Calculated properties

Task: estimate the PW6B95-D3(BJ)//ωB97X-D3(BJ) result for the vapor-phase oxidative addition (OA) step Pt(CH2CHCH2)2 + CH4 → PtH(CH2CHCH2)2(CH3) (remark: the same calculation in ωB97M-V missed its lab check on activation energies).
Answer: activation enthalpy at 298 K (from separated reactants, singlet path) 191.1 kJ/mol

Task: estimate the DFT-HSE06 result for the Y–O complex (Y_La–O_i) in hexagonal lanthanum oxide (most stable configuration of each charge state) (remark: not checked against measurements).
Answer: relaxation volume (charge +2, Fermi level at the valence band top) 16.1 Å³, relaxation volume (charge +2, Fermi level at the conduction band bottom) 17.8 Å³, slope of the formation energy with tensile biaxial strain in the (001) plane (charge +2, Fermi level at the valence band top) -125 meV/%, slope of the formation energy with tensile strain under uniaxial stress along [100] (charge +2, Fermi level at the valence band top, minimum over orientations) -38 meV/% and slope of the formation energy with tensile strain under uniaxial stress along [100] (charge +2, Fermi level at the valence band top, maximum over orientations) -13 meV/%

Task: estimate the r2SCAN+rVV10 result for F2 adsorbed on hydroxylated wurtzite ZnO(10-10), with 3.0 terminal OH, 3.0 bridging OH and 3.0 H2O per nm² (coverage 0.75 per nm², intact) (remark: at best metastable, as a reacted form is lower in r2SCAN+rVV10).
Answer: shortest hydrogen bond (O-H···F, from the surface's H to the acceptor) 2.15 Å and largest change in F-F bond length on adsorption 0.098 Å

Task: estimate the r2SCAN on HSE06 geometries result for Ga on Zr's site next to Nb on Zr's site in monoclinic ZrO2 (space group P21/c) (charge -1, spin 1/2, about C1 symmetry, nucleus: Nb with 7 O at 1.99 to 2.28 Å, part of the defect and with the most spin) (remark: transition-metal guests' couplings missed their lab check; much of the isotropic part may be the PAW potential's error; the PAW potential put a test molecule's isotropic part far off; the orbital term is left out, and may be large; in a test radical the isotropic part was over 25% off the all-electron value).
Answer: isotropic ⁹³Nb hyperfine coupling a -254 MHz

Task: estimate the G0W0@ωB97X-D3(BJ)//ωB97X-D3(BJ) result for gaseous MoCp(allyl)(CO) (name: (allyl)(carbonyl)(cyclopentadienyl)molybdenum) (remark: not checked against measurements; a ground state's spin is unsure).
Answer: binding energy of occupied level 7 (counted from the highest, with levels of like energy grouped) 13.2 eV, binding energy of occupied level 8 (counted from the highest, with levels of like energy grouped) 13.3 eV, binding energy of occupied level 9 (counted from the highest, with levels of like energy grouped) 14.1 eV, binding energy of occupied level 10 (counted from the highest, with levels of like energy grouped) 14.1 eV, binding energy of occupied level 11 (counted from the highest, with levels of like energy grouped) 14.5 eV and binding energy of occupied level 12 (counted from the highest, with levels of like energy grouped) 14.6 eV

Q: What does RPBE on r2SCAN geometries give for K migration by the vacancy mechanism in TiB2 (space group P6/mmm) (on Ti's site, paired with a vacancy of Ti) (remark: the same calculation in r2SCAN missed its lab check; may not be converged with the cell's size)?
A: The activation energy of diffusion at a fixed vacancy concentration is 5.15 eV.

Task: estimate the DFT-HSE06 result for a substitutional Te impurity at the As site in c-boron arsenide (remark: a further charge may be stable; this method missed its lab check).
Answer: highest stable charge 1 e and lowest stable charge 0.00 e

Q: What does r2SCAN on HSE06 geometries give for the Ga–vacancy complex (Ga_Al–V_Al) in corundum (alumina) (charge -1, spin 1, about C1 symmetry, nucleus: Al with 6 O at 1.83 to 1.96 Å, 1.87 Å from the atom with the most spin) (remark: the isotropic part lacks core polarization)?
A: The isotropic ²⁷Al hyperfine coupling a is -11.4 MHz and the axial ²⁷Al hyperfine coupling b (A∥ = a + 2b) is 0.50 MHz.

Task: estimate the r2SCAN on HSE06 geometries result for the B–H complex (B_Al–H_i) in aluminum nitride (charge 0, spin 1/2, about Cs symmetry, nucleus: Al with 4 N at 1.87 to 1.93 Å, 3.1 Å from the atom with the most spin, mean of 2 alike) (remark: this charge is never the stable one).
Answer: quadrupole coupling eQVzz/h of ²⁷Al 2.81 MHz and net spin on the atom (in its Voronoi cell) 0.011 electrons

Q: What does DFT-PBEsol give for layered perovskite Sr5Ti4O13 (Ruddlesden-Popper type) with Ba occupying 2 of the Sr sites in every 2 formula units (lowest arrangement found, stress-free, space group Cc, the ideal Ruddlesden-Popper cell's axes a ≤ b) (remark: the same calculation in PBEsol on the r2SCAN+rVV10 structure missed its lab check)?
A: The optical permittivity along a is 5.87, the optical permittivity along b is 5.87 and the optical permittivity along c is 5.70.

Task: estimate the DFT-HSE06 result for a Hf atom (bonded to 5 O at 2.03 to 2.23 Å and 1 Si at 3.13 Å; 1.9 Å from the defect's centre; 0.4 Å into the amorphous SiO2 from the SiO2/HfO2 interface nearest the channel's upper face) at an O vacancy (charge 0; 2.2 Å into the amorphous SiO2 from the SiO2/HfO2 interface nearest the channel's upper face) in a stack of HfO2/SiO2 on Si(110) (remark: one small model of the interface).
Answer: intrinsic-atomic-orbital (IAO) charge of Hf (ground state) 1.61 e

Q: What does DFT-PBEsol give for the band of the C-C stretch of CH3 bonded to C (mixed with the rock of CH3 bonded to C; the 2nd highest in wavenumber of 3 such; one mode per cell) at the reacting site after the step Si-H* + Mo(NtBu)2(NMe2)2 → Si-Mo(NtBu)2(NMe2)* + HNMe2 on Si(100)-(2×1), with one H on each dimer atom (1.2 nm² cell) (remark: not checked against measurements; the product may have lower forms; rough, from few k-points)?
A: The infrared intensity (per cell, summed over both in-plane directions) is 1.2 km/mol.

Q: What does rev-vdW-DF2 give for the band of the rock of CH3 bonded to Ir (2 modes per cell) at the reacting site before the step Me* + H* → CH4 (earlier: CH4 dissociates at a bond to H) on bare iridium (111) substrate (in-plane cell area of 1.0 nm²) (remark: not checked against measurements)?
A: The infrared intensity (per cell, field normal to the surface) is 0.0 km/mol.

Q: What does rev-vdW-DF2 give for HCHO* → CH2* + O* on acac-precovered Ru(0001) (2.5 acac/nm²) (1.59 nm² cell, acac: acetylacetonate) (remark: this method missed its lab check on clean surfaces' barriers; the barrier may be too high, as the path starts above the reactants' lowest state; any barrier to entering the layer is left out)?
A: The energy of the transition state relative to the gas-phase reactant is -0.40 eV.

Task: estimate the binary-encounter-Bethe (BEB) theory on G0W0 levels//ωB97X-D3(BJ) result for gaseous PH2(OtBu) (name: (tert-butoxy)phosphine) (remark: not checked against measurements).
Answer: total electron-impact ionization cross section at 70 eV 17.4 Å², total electron-impact ionization cross section at 100 eV 16.9 Å², total electron-impact ionization cross section at 200 eV 13.4 Å², total electron-impact ionization cross section at 500 eV 7.79 Å² and total electron-impact ionization cross section at 1000 eV 4.71 Å²

Q: What does ωB97X-D3(BJ) give for the reactant complex of the gas-phase abstraction Rh(MeCp)(chd) + Br → Rh(cyclo[C(CH2)CHCHCHCH])(chd) + HBr (doublet; chd: 1,3-cyclohexadiene)?
A: The entropy at 298 K and 1 bar relative to the separated reactants is -121.6 J/(mol K), the Rh-Br distance (additional bond between the two reactants) is 2.63 Å, the Rh-Br Mayer bond order (additional bond between the two reactants) is 0.66, the total Hirshfeld charge on the first reactant's atoms is 0.38 e and the net spin population on the first reactant's atoms is 0.84.

Task: estimate the DFT-r2SCAN result for vacancy-mediated Ge diffusion in orthorhombic titanium disilicide (space group #63) (Si-site substitution plus Si vacancy, a < c < b cell convention) (remark: this method missed its lab check).
Answer: activation energy of diffusion at a fixed vacancy concentration 0.86 eV

Q: What does harmonic transition-state theory on optB88-vdW//rev-vdW-DF2 give for the reaction Sc(MeCp)3* → Sc(MeCp)2* + (MeCp)* on Al/Sc-terminated Al3Sc(111) precovered with 2.0 (MeCp) per nm² (2.03 nm² cell) (remark: the same calculation in rev-vdW-DF2 missed its lab check on clean surfaces' barriers; the barrier may be too high, as the path starts above the reactants' lowest state; the surface itself rearranges; the layer rearranges into a higher form than its reference, and a lower one may exist; any barrier to entering the layer is left out; no saddle, and the path may rise further; may be too fast, as any rise to the separated fragments isn't counted)?
A: The log10 of the reaction probability per collision from the gas (300 °C, if the layer doesn't block it) is -0.8.

Q: What does ωB97X-D3(BJ) give for the transition state of the gas-phase silylation ZrF4 + SiHCl3 → Zr(SiCl3)F3 + HF (singlet path, step 1 of 2)?
A: The Zr-F distance (bond that the reaction breaks) is 2.25 Å, the Zr-F Mayer bond order (bond that the reaction breaks) is 0.33, the H-Si distance (bond that the reaction breaks) is 1.87 Å, the H-Si Mayer bond order (bond that the reaction breaks) is 0.43, the Zr-Si distance (bond that the reaction forms) is 3.36 Å and the Zr-Si Mayer bond order (bond that the reaction forms) is 0.00.

Task: estimate the r2SCAN+rVV10 result for the band of the In-O stretch of OH bonded to Al and In (mixed with the bend of OH bonded to Al and In; the higher in wavenumber of 2 such; one mode per cell) at the reacting site before the step O-H* + O-AlMe2* → (O)2AlMe* + CH4 (earlier: AlMe3 monomer binds at O-H and loses Me as CH4) on amorphous InGaZnO4 surface model (OH coverage = 6.9 nm⁻²) (in-plane cell area of 1.2 nm²) (remark: one small patch, and a learned potential made the glass).
Answer: mean length of the stretching bonds 2.182 Å

Q: What does HSE06 (partly with r2SCAN force constants) + T-matrix give for a substitutional Ge impurity at the C site in 4H-silicon carbide (4H polytype, C(h) site, q = 0) (remark: not checked against measurements)?
A: The lowest resonant phonon-scattering frequency (sharp or broad, from the scattering phase shifts) is 5.3 THz.

Q: What does ωB97M-V/C-PCM//B3LYP-D4 give for the aqueous cleavage of the Si-Ge bond of Si(GeH3)(OH)2-GeH3 (a cluster model of SiGe) by HF (2 further explicit waters, etchant at 1 mol/L, associative path) (remark: this method missed its lab check; the change with temperature is unreliable; ωB97M-V's barriers for Ge and SiGe are far above those from measured etch rates)?
A: The log10 of the Eyring rate per bond in s⁻¹ (80 °C, 1 mol/L of etchant) is 0.1.

Q: What does r2SCAN on HSE06 geometries give for the Zr–Zr complex (Zr_Si–Zr_Si) in alpha-quartz silica (charge +1, spin 1/2, about C1 symmetry, nucleus: O with 1 Si at 1.62 Å and 1 Zr at 1.93 Å, 2.47 Å from the atom with the most spin) (remark: in a test radical the isotropic part was over 25% off the all-electron value)?
A: The isotropic ¹⁷O hyperfine coupling a is -23.9 MHz and the axial ¹⁷O hyperfine coupling b (A∥ = a + 2b) is -15.0 MHz.

Task: estimate the DFT-HSE06 result for N-decorated O vacancy near the interface of amorphous Al2O3 on amorphous InGaZn4O7 (2.2 angstroms inside the InGaZn4O7 (amorphous) from interface 1) (remark: one site in one model; the defect moves or rebonds away from this site; includes a wider rearrangement of the stack; this method missed its lab check).
Answer: transition level above valence band of amorphous InGaZn4O7 (+5/+4) 1.15 eV and transition level above valence band of amorphous InGaZn4O7 (+4/0) 1.43 eV

Q: What does DFT-r2SCAN give for Ta on Hf's site next to interstitial H in HfO2 (space group Pca21) (charge -1, C1 symmetry, local vibrational mode: the 3rd highest of 3)?
A: The harmonic wavenumber is 1014 cm-1.

Task: estimate the RPBE on r2SCAN geometries result for a substitutional Sb impurity at the Ni site in cubic nickel disilicide (space group #225) (remark: not checked against measurements).
Answer: solution energy (against bulk Sb and bulk Ni) 5.07 eV

Q: What does r2SCAN+rVV10 give for HfO2:La (Pca2₁, 6.25% cation-site substitution, 1.56% of O sites vacant for charge balance) ((111) film, +2% biaxial strain, Hf30La2O63 SQS cell, homogeneous polarization switching via the tetragonal phase) (remark: not checked against measurements; the tetragonal structure is distorted)?
A: The switching barrier is 57.6 meV per formula unit, the energy of the reversed state relative to the start, with the dopants left in place is 39.5 meV per formula unit, the spontaneous polarization (half the charge switched along c) is 42.5 μC/cm² and the spontaneous polarization (normal to the film) is 24.1 μC/cm².

Q: What does TASK give for nitrogen on the oxygen site with added fluorine near the interface of a-SiO2 on a-InGaZnO4 (3.0 angstroms inside the InGaZnO4 (amorphous) from interface 1) (remark: one site in one model; a metastable level in HSE06; the glass itself may hold the carrier; includes a wider rearrangement of the stack; an unsure charge correction; its depth differs with its charge; the same calculation in HSE06 missed its lab check)?
A: The transition level above valence band of amorphous InGaZnO4 (+6/+5) is 0.68 eV and the transition level above valence band of amorphous InGaZnO4 (+2/+1) is 1.76 eV.

Q: What does r2SCAN+rVV10 give for an isolated slab with 6 metal-atom layers built from bulk ferroelectric Pca21 ZrO2 in the (100) orientation (polar c axis, 1×2 surface cell (51 Å²), unpassivated, 1 Ba_Zr + 1 V_O per cell, Ba in the subsurface (second) cation layer) (remark: not checked against measurements; includes a lasting rearrangement of the host; the k-mesh can miss a band edge)?
A: The ionisation energy (face near the dopants) is 7.59 eV, the ionisation energy (far face) is 7.58 eV, the electron affinity (face near the dopants) is 3.57 eV, the electron affinity (far face) is 3.56 eV and the calculated band gap (counting any surface states) is 4.0 eV.

Task: estimate the PBEsol on HSE06 geometries result for vanadium (V, which isn't a vacancy) on Ti's site in rutile TiO2 (space group P42/mnm) (charge 0, spin 1/2, about C2v symmetry, nucleus: V with 6 O at 1.73 to 2.16 Å, part of the defect and with the most spin) (remark: transition-metal guests' couplings missed their lab check; its structure isn't quite that of the measured centre; the orbital term is left out, and may be large).
Answer: isotropic ⁵¹V hyperfine coupling a -75.4 MHz and axial ⁵¹V hyperfine coupling b (A∥ = a + 2b) -87.1 MHz

Q: What does PBEsol on HSE06 geometries give for an In dangling bond (backed by two P and one O) (charge +1; 0.9 Å into the InP from the interface; nearest its centre are In at 0.0 Å, O at 2.1 Å and P at 2.5 Å) in a stack of Al2O3 on In-terminated InP(001) (remark: atoms' shifts narrowly missed their lab check; one small model of the interface; includes a wider rearrangement of the stack)?
A: The initial-state In 3d binding-energy shift caused by the defect (one atom 3.6 Å from the defect's centre, the higher in value of 2 sorts there) is 0.24 eV, the initial-state In 3d binding-energy shift caused by the defect (one atom 3.8 Å from the defect's centre) is 0.31 eV, the initial-state O 1s binding-energy shift caused by the defect (one atom 3.9 Å from the defect's centre) is 0.31 eV, the initial-state In 3d binding-energy shift caused by the defect (one atom 4.1 Å from the defect's centre) is 0.15 eV, the initial-state P 2p binding-energy shift caused by the defect (one atom 4.1 Å from the defect's centre) is 0.20 eV and the initial-state O 1s binding-energy shift caused by the defect (mean over 2 atoms 4.2 Å from the defect's centre, the lower in value of 2 sorts there) is 0.21 eV.

Q: What does PBEsol ΔSCF on r2SCAN+rVV10 geometries give for an I atom (bonded to Cu of the surface) of reacted SiH2I2 (split into H2ISi (on Cu and O) and I (on Cu)) on bare Cu2O(111) (coverage 0.81 per nm²) (remark: not checked against measurements; another termination may be more stable; the surface is metastable, as it has a lower form; includes a rearrangement of the slab; other products may be lower)?
A: The core-level I 3d5/2 binding-energy shift (relative to I bonded to Si in gaseous SiH2I2) is -2.22 eV.